Calculated properties

[rev-vdW-DF2] KLiTe [P4/nmm], -1.5% biaxial strain in the (001) plane: CBM effective mass = 0.21 m_e
[DFT-PBE] Hf2Zr3S10 [R-3m]: calculated density = 5.191 g/cm3, ⟨d_NN⟩ = 2.689 angstrom, lattice parameter a = 4.430 angstrom, lattice parameter c = 53.71 angstrom, average nearest-neighbor distance at the 4-coordinate S site = 2.704 angstrom
[DFT-PBE] YSmCuO4 [I4mm, No. 107]: ΔH_f = -2.5 eV per atom
[PBE+D3(BJ)] In3Ga4AlTe8 [P3m1, No. 156]: calculated density = 5.450 g/cm3, ⟨d_NN⟩ = 2.665 angstrom, lattice parameter a = 4.159 angstrom, lattice parameter c = 33.98 angstrom, average nearest-neighbor distance at the 3-coordinate Te site = 2.750 angstrom
[PBE+D3(BJ)] W3MoS8 [P-6m2, No. 187], -1.5% (0001) biaxial strain: lattice parameter a = 3.106 angstrom, lattice parameter c = 24.38 angstrom, calculated density = 7.372 g/cm3, ⟨d_NN⟩ = 2.396 angstrom, shortest S–neighbor distance in the first coordination shell = 2.390 angstrom, largest S–ligand distance in the first coordination shell = 2.398 angstrom
[DFT-HSE06] HfMo2TiO8 [P2/m, No. 10]: calculated energy gap = 0.0 eV
[DFT-PBEsol] GaAl5As6 [Pmm2, No. 25], uniaxial strain ∥ [010]: -1% (remark: doubtful): CBM effective mass = 0.32 m_e
[DFT-PBE] Sn2GeSi7 [Cm, No. 8], ε_biax = +2% in the (010) plane, all other strains zero: calculated energy gap = 0.3 eV